Calculated properties

crystal, symmetry, theory, B0 [GPa]
Co₁₂CeB₆, "R3̄m, no. 166", r²SCAN, 221